With r2SCAN+rVV10, we obtain for a surface Si atom (bonded to 3 N, and to F of the adsorbate; 0.4 Å below the adsorbate-free surface's top heavy atom) beside intact adsorbed CF4 on bare (0001) β-Si3N4 (coverage = 0.67/nm2) (remark: the surface is metastable, as it has a lower form; at best metastable, as a reacted form is lower) a shortest Si-N bond distance of 1.60 Å, a longest Si–N bond of 1.76 Å and a Si(surface)-F(adsorbate) bond distance of 1.96 Å.